Calculated properties

thermal ALD of PtSi on Si-terminated PtSi(011) (axes b < a < c) from Pt(MeCp)(CH3)3, then SiH4, doses: 10 Pa for 2 s then 100 Pa for 10 s, with 5 s purges | a mean-field microkinetic model on r²SCAN+rVV10//rev-vdW-DF2 (worse than guessing on published processes) (remark: this model missed its lab check; growth from the precursor alone may be false; the model has no sink for the precursor's carbon, so any that stays limits growth; saturation is unsure, as dense layers rebuild the surface; no growth of PtSi, with solid SiC favoured; that may be false, as this functional puts deposition too far uphill; not yet steady) | net growth per cycle of platinum at a deposition temperature of 400 °C: 0.00 atoms/nm² | net growth per cycle of silicon at a deposition temperature of 400 °C: 0.00 atoms/nm²
monoclinic ZrO2 (P21/c), Ge on Zr's site next to a vacancy of O, in its lowest form at each charge | hybrid DFT (HSE06) (remark: not checked against measurements) | change in defect formation energy at -1.5% volumetric strain under hydrostatic deformation, charge state 0: 50 meV | change in defect formation energy at +1.5% volumetric strain under hydrostatic deformation, charge state 0: -62 meV | ΔE_form (-2% biaxial strain, (001) plane, q = 0): -44 meV | ΔE_form (+2% biaxial strain, (001) plane, q = 0): -155 meV | change in defect formation energy at -1% strain under uniaxial stress along [100], charge state 0: -13 meV | change in defect formation energy at +1% strain under uniaxial stress along [100], charge state 0: 7 meV